Calculated properties

formula  symmetry  case  theory  remark  result
SrCd₂F₆  P-31m  -  vdW-DF-cx  without LO-TO splitting  top optical phonon 424 cm-1
SrCa₂P₂  P-3m1  -  r2SCAN  -  calculated band gap 1.99 eV
In₂Ga₄AsP₃Bi₂  C2  -  PET-OMAD-S (machine-learned potential)  -  energy of formation -0.13 eV/atom
Ba4Hf3O10  I4/mmm  +2.25% shear strain between [100] and [001]  LDA  -  calculated smallest direct gap 3.558 eV
AuCrS2  R-3m  +2% biaxial strain in the (10-10) plane  PBEsol  -  highest zone-centre vibration of the computed cell 396.5 cm⁻¹; largest spin moment on one atom 2.684 μB; energy relative to the unstrained cell 10.16 meV/atom; mean in-plane stress, positive in tension 4.370 GPa
NiSnSb  F-43m  -  HSE06  -  volume 20.6 Å³/atom
W4Ru  I4/mmm  -  MACE-MPA-0 (machine-learned potential)  without LO-TO splitting  top optical phonon 155 cm-1
Mg3ZnO4  Pmmm  +1.2% biaxial strain in the (001) plane  HSE06  -  calculated smallest direct gap 5.280 eV
SrMgAl₄  P6/mmm  +2% uniaxial strain along [11-20]  SCAN  doubtful: the k-mesh, or the interpolation on it, may be too coarse  energy relative to the unstrained cell 0.540 meV/atom; uniaxial stress, positive in tension 0.868 GPa
Pd3TeS3Se2  P3m1  -  HSEsol  -  calculated band gap 0.00 eV
pyrite-type GeN₂  -  +1.5% biaxial strain in the (001) plane, other dimensions held  r2SCAN-L  -  energy relative to the unstrained cell 6.149 meV/atom; mean in-plane stress, positive in tension 8.394 GPa
ordered InP₀.₇₅Sb₀.₂₅  R3m  -  HSE06  doubtful: it includes the strain energy of another functional's geometry  energy of formation -0.26 eV/atom